## monoclinic zirconia, C–Ca defect pair (C_{O}–Ca_{Zr}), charge -1, spin 1/2, on the O site with 3 Zr at a mean 2.09 Å, about C1 symmetry, nucleus: O with 4 Zr at 2.12 to 2.27 Å, 2.7 Å from the atom with the most spin
PBEsol on HSE06 geometries results
¹⁷O hyperfine coupling (Axx + Ayy + Azz)/3: -5.15 MHz
anisotropic ¹⁷O hyperfine coupling constant b (A∥ = a + 2b): -2.10 MHz
CQ(¹⁷O): -0.78 MHz
spin-up minus spin-down electron count in the atom's Voronoi cell: 0.015 electrons

## baddeleyite-type hafnium oxide, interstitial Ir atom, charge +2, spin 1/2, about Ci symmetry, nucleus: O with 3 Hf at 2.04 to 2.12 Å, 4.99 Å from the atom with the most spin, mean of 2 alike
PBEsol on HSE06 geometries results
¹⁷O hyperfine coupling (Axx + Ayy + Azz)/3: -1.45 MHz
anisotropic ¹⁷O hyperfine coupling constant b (A∥ = a + 2b): -1.20 MHz
CQ(¹⁷O): -0.60 MHz
spin-up minus spin-down electron count in the atom's Voronoi cell: 0.007 electrons